At the r²SCAN level, a (100) film of CaPd2InGa (about 9 Å thick (on the ordered crystal's own axes), with Si for the outermost Ga) shows a work function of 3.88 eV.
At the rev-vdW-DF2 level, aluminum at the zinc position in cubic HfZrZn4 [F-43m, #216] (1/16 substitution) shows a DOS within ~0.4 eV of EF of 0.925 states/eV per atom.